DFT results

At the r²SCAN-D4//ωB97X-D3(BJ) level, the gas-phase dissociative ionization e⁻ + AsH2Ph → AsHPh⁺ + H + 2 e⁻ (remark: not checked against measurements) shows a thermochemical threshold at 0 K of 10.50 eV. According to B2GP-PLYP-D3(BJ)//ωB97X-D3(BJ), dissociative ionization of gas-phase SbF4 by electron impact to give SbF3⁺ + F + 2e⁻ (remark: not checked against measurements) has a thermochemical threshold at 0 K of 13.59 eV. According to r²SCAN-D4//ωB97X-D3(BJ), the gas-phase reaction e + YOBr → YBr + O⁺ + 2e (remark: not checked against measurements) has a thermochemical threshold at 0 K of 20.92 eV. At the B2GP-PLYP-D3(BJ)//ωB97X-D3(BJ) level, the gas-phase dissociative ionization e⁻ + ZnEt(NHMe) → Zn(NHMe)⁺ + C2H5 + 2 e⁻ (remark: not checked against measurements; a ground state's spin is unsure) shows a thermochemical threshold at 0 K of 10.54 eV. According to B2GP-PLYP-D3(BJ)//ωB97X-D3(BJ), the dissociative (e,2e) ionization of gas-phase InCl3(OH2) to H2O⁺ and neutral InCl3 (remark: not checked against measurements) has a thermochemical threshold at 0 K of 13.27 eV. According to ωB97M-V//ωB97X-D3(BJ), the gas-phase dissociative electron attachment e⁻ + HfHCl → HfCl + H⁻ (remark: not checked against measurements; spin-contaminated) has a thermochemical threshold at 0 K of 2.11 eV. According to r²SCAN-D4//ωB97X-D3(BJ), dissociative ionization of gas-phase AlF(NH2) by electron impact to give Al(NH2)⁺ + F + 2e⁻ (remark: not checked against measurements) has a thermochemical threshold at 0 K of 13.38 eV. According to B2GP-PLYP-D3(BJ)//ωB97X-D3(BJ), the gas-phase electron-impact dissociative ionization CF3SF5 + e⁻ → SF4CF3⁺ (weakly bound complex) + F + 2e⁻ (parent molecule: trifluoromethylsulfur pentafluoride) (remark: not checked against measurements) has a thermochemical threshold at 0 K of 10.85 eV.